Calculations on adsorbed WOCl₂ on W(110) with rev-vdW-DF2 (remark: this method missed its lab check; some starts fell apart, so it may be short-lived) yield a surface binding energy of the adsorbate, Eb (negative if bound) of -5.21 eV and a formation energy relative to W(s), HCl(g), H₂O(g) and H₂(g) of -3.68 eV.